HSE06 on r2SCAN+rVV10 geometries gives a substrate-free ZrO$_{2}$ film with a thickness of 6 cation layers, cut parallel to the (001) plane of the polar Pca21 crystal (27 Å² surface cell with 1 N on the positive face and 1 F on the negative, each in place of one O, polar along [001]) (remark: not checked against measurements; rough, as the bare film leaves this phase) an energy change from the bare film (per pair of charges put on the faces, taking up HF and NH3 and giving off H2O, negative if favorable) of 1.886 eV.
PBEsol on r2SCAN+rVV10 geometries gives a substrate-free HfO$_{2}$ film with a thickness of 8 cation layers, cut parallel to the (011) plane of the polar Pca21 crystal (P ∥ c, 4 H$_{2}$O(ads) per face, 37 Å² cell) (remark: the same calculation in r2SCAN+rVV10 missed its lab check; includes the effect of the field from its faces' net charge; rough, as the bare film leaves this phase) a ΔE$_{ads}$ per H$_{2}$O vs. the bare slab (exothermic if negative) of -1.030 eV.
r2SCAN on r2SCAN+rVV10 geometries predicts that a substrate-free Hf$_{0.5}$Zr$_{0.5}$O$_{2}$ film with a thickness of 8 cation layers, cut parallel to the (011) plane of the polar Pca21 crystal (polar axis c, Hf and Zr in alternate planes, at -3% biaxial strain, with 1 × (OH⁻ added on the positive face and H⁺ added on the negative face) per 35 Å² cell) (remark: not checked against measurements; rough, as the bare film leaves this phase) has a ΔE$_{rxn}$ per pair of charges added to the faces (clean-slab reference, H$_{2}$O consumed, exothermic if negative) of -0.664 eV.